{"formula": "amorphous HfO2 surface at a coverage of 6.7 OH per nm²", "case": "O atom (bonded to H and C, and to Hf of the surface) of intact adsorbed tBuOH, adsorbate coverage of 0.84 per nm²", "xc": "r2SCAN ΔSCF on r2SCAN+rVV10 geometries", "remark": "not checked against measurements; one small patch, and a learned potential made the glass", "core-level O 1s binding-energy shift (relative to O bonded to H and C in gaseous tBuOH) [eV]": -0.30, "initial-state part of the O 1s shift (relative to O bonded to H and C in gaseous tBuOH) [eV]": 1.30, "final-state (screening) part of the O 1s shift (relative to O bonded to H and C in gaseous tBuOH) [eV]": -1.60}
{"formula": "bare (10-10) face of beta-Si3N4", "case": "O atom (bonded to H and C, and to Si of the surface) of intact adsorbed MeOH, adsorbate coverage of 0.76 per nm²", "xc": "PBEsol ΔSCF on r2SCAN+rVV10 geometries", "remark": "not checked against measurements", "shift in oxygen 1s binding energy from that of oxygen bonded to hydrogen and carbon in methanol vapour [eV]": 3.00}